Calculated properties

monoclinic GaAlO3, (100) face, d_slab = 5.9 Å | PBE | electron affinity: 3.9 eV
2H graphite (carbon), 2D form, 1 monolayer | r²SCAN+rVV10 | mean distance to the nearest neighbour: 1.418 Å | height between the outermost atoms: 0.000 Å | lattice constant a: 2.455 Å